α-quartz SiO2(10-10) with 7.6 vicinal silanols per nm², etch step (*O)3SiF + HF(g) + HF(g) → (*O)2SiF2 + *OH + HF(g) (HF breaking the Si-O back bond, with a second HF as the proton's relay), 1.31 nm² cell; rev-vdW-DF2//r2SCAN+rVV10 (remark: r2SCAN+rVV10 missed its lab check on barriers; a lower path may exist; the reference surface relaxed to a lower form); barrier height ΔE‡ above the adsorbed pre-reaction complex 2.12 eV; transition-state energy relative to the separated reactants 0.89 eV; reverse activation energy relative to the adsorbed products 0.97 eV
hydroxylated HfO2(-111) of the monoclinic phase, with 2.3 terminal and 2.3 bridging OH groups per nm², reaction OH* + H2O2 → OOH* + H2O (surface group's replacement), cell area 1.31 nm²; HSE06-D3(BJ)//r2SCAN+rVV10 (remark: not checked against measurements; the barrier may be largely the molecule's release from another site; the reference surface relaxed to a lower form; the surface rearranged as it relaxed); intrinsic activation energy (adsorbed state to transition state) 0.34 eV; transition-state energy relative to the separated reactants -1.18 eV; reverse activation energy relative to the adsorbed products 0.02 eV; overall barrier E_b (biggest climb from any state to a downstream state, up to and including desorption) 1.39 eV
otherwise clean Ge(001)-(2×1) surface, reaction F* + H* → HF(g) (recombinative desorption) at the two atoms of one dimer (Ge-F and Ge-H), 2.56 nm² supercell; r2SCAN+rVV10 (remark: this method missed its lab check on barriers); barrier height 1.69 eV; reverse activation energy from the adsorbed products 0.34 eV
NH2/NH-terminated a-Si3N4 (4.3 NH2 nm⁻², 4.3 NH nm⁻²), etch step (*N)2SiF2 + HF(g) + HF(g) → (*N)SiF3 + *NH + HF(g) (HF breaking the Si-N back bond, with a second HF as the proton's relay; once the site has reacted with 1 HF), central Si with r(Si–F) = 1.59, 1.60 Å and r(Si–N) = 1.71, 1.73 Å before reaction, scissile bond 1.71 Å, A_cell = 1.16 nm²; r2SCAN+rVV10 (remark: this method missed its lab check on barriers; a higher saddle may lie on the way; a proton is already shared or passed in the adsorbed state; its edge-sharing tetrahedra may be unusually reactive; one patch of a glass that a learned potential made; one site of one small amorphous model; the surface is metastable, as it has a lower form); barrier height ΔE‡ above the adsorbed pre-reaction complex 1.21 eV
Si(100)-(2×1), with one F on each dimer atom, etch step (*Si)2SiF2 + Cl2(g) → (*Si)SiClF2 + *SiCl (Cl2 breaking the Si-Si back bond; once the site has reacted with 1 F2), 1.18 nm² cell; rev-vdW-DF2//r2SCAN+rVV10 (remark: r2SCAN+rVV10 missed its lab check on barriers; a lower path may exist; for an etchant aimed at that atom, though a free one may go elsewhere); barrier height ΔE‡ above the adsorbed pre-reaction complex 0.46 eV; transition-state energy relative to the separated reactants 0.26 eV; largest energy rise from any state to a later one on the reaction profile (overall barrier) 0.46 eV
hydroxylated α-Al2O3(0001) with 15.3 bridging OH/nm², reaction O-H* + (O)2SiHCl* → (O)3SiH* + HCl (later ligand exchange; following O-H* + SiHCl3 → O-SiHCl2* + HCl and then O-H* + O-SiHCl2* → (O)2SiHCl* + HCl; the grafted Si is bonded to two O of the surface), 1.37 nm² supercell; HSE06-D3(BJ)//r2SCAN+rVV10 (remark: r2SCAN+rVV10 missed its lab check on barriers; the saddle covers only part of the step); barrier height 0.74 eV; max(E_j − E_i) over all states i and later states j of the reaction path, including the desorbed state 0.90 eV
(2×1) phase of Cl-covered Ge(001), reaction Si2H6(g) + Cl* → SiH3* + SiH3Cl(g) (exchange with a surface group; the two bonds swap partners) at a surface Sn atom next to Ge, 2.56 nm² supercell; ωB97M-V//r2SCAN+rVV10 (remark: not checked against measurements); ΔE‡ (from the adsorbed state) 2.22 eV; transition-state energy relative to the separated reactants 1.76 eV; reverse activation energy from the adsorbed products 2.82 eV; max(E_j − E_i) over all states i and later states j of the reaction path, including the desorbed state 2.22 eV
non-crystalline TeO2, reaction Te-O + H2O → Te-OH + H-O of one molecule with one Te-O bond, for the bond with the lowest-energy transition state found; r2SCAN on r2SCAN+rVV10 geometries (remark: barely checked against measurements; a learned potential made the glass; probably about 0.2 eV too low, to judge by coupled cluster on molecules; the molecule may have easier ways to react; a higher saddle may lie on the way; includes the molecule's move from another atom, where it may react more easily); barrier to reaction from the molecule's energetically most favourable state beside the bond 0.66 eV